Calculated properties

Q: What does r2SCAN+U+rVV10 give for hexagonal NH₄Fe(HPO₃)₂ (space group P6₃mc)?
A: The valence-band hole effective mass within the ab plane is 1.4 mₑ.

Task: estimate the r2SCAN meta-GGA result for Na3NpZr2N6 (space group C2/m).
Answer: hole mass 15° off the bc-plane normal 1.9 mₑ, b-axis hole effective mass 2.0 mₑ and mh* (15° from c) 3.7 mₑ

Task: estimate the r2SCAN+U result for rhombohedral Bi₂MnTiO₆ (space group R3).
Answer: valence-band hole effective mass within the ab plane 2.9 mₑ and hole mass parallel to the c-axis 4.7 mₑ

Task: estimate the r2SCAN+rVV10 result for rhombohedral Na₃HoBr₆ (space group R3).
Answer: valence-band hole effective mass within the ab plane 6.2 mₑ and hole mass parallel to the c-axis 2.6 mₑ

Q: What does r2SCAN meta-GGA give for monoclinic Na₂ZnBe₂O₄ (space group C2/m)?
A: The b-axis hole effective mass is 0.60 mₑ, the effective mass of holes in a direction inclined at 19° to [101̄] is 11 mₑ and the effective mass of holes in a direction inclined at 21° to [101] is 26 mₑ.

Task: estimate the r2SCAN+rVV10 result for monoclinic Fr₂U₃S₈ (space group C2/m).
Answer: b-axis hole effective mass 1.3 mₑ

Q: What does r2SCAN+rVV10 give for Li2CaNpBr8 (space group P-1)?
A: The effective mass of holes at 16° to the a-axis is 9.4 mₑ, the mh* (14° from b*) is 13 mₑ and the mh* (12° from c) is 16 mₑ.

Task: estimate the r2SCAN+rVV10 result for monoclinic RbCd₃Cl₇ (space group C2/m).
Answer: b-axis hole effective mass 1.1 mₑ, effective mass of holes at 20° to the a-axis 2.3 mₑ and hole effective mass at 20° from the normal to the ab plane 8.8 mₑ

Task: estimate the r2SCAN meta-GGA result for monoclinic tetrabasic lead sulphate (Pb₅O₄(SO₄)) (space group P2₁/c).
Answer: mh* (11° from c) 1.7 mₑ, b-axis hole effective mass 3.8 mₑ and hole mass 11° off the bc-plane normal 8.7 mₑ

Q: What does r2SCAN+rVV10 give for triclinic C₂₀H₁₈N₂O₂S₂ (space group P1̄)?
A: The hole mass 32° off the bc-plane normal is 2.0 mₑ, the effective mass of holes in a direction inclined at 13° to [101̄] is 3.3 mₑ and the mh* (5° from b*) is 19 mₑ.

Task: estimate the r2SCAN+rVV10 result for monoclinic C₅H₆BiCl₄N (space group Cc).
Answer: b-axis hole effective mass 1.1 mₑ, hole eff. mass (a direction) 1.1 mₑ and effective hole mass along the ab-plane normal 12 mₑ

Q: What does r2SCAN+rVV10 give for monoclinic Na₃GdI₂Br₄ (space group C2)?
A: The [101] hole mass is 0.45 mₑ, the [101̄] hole mass is 19 mₑ and the b-axis hole effective mass is 32 mₑ.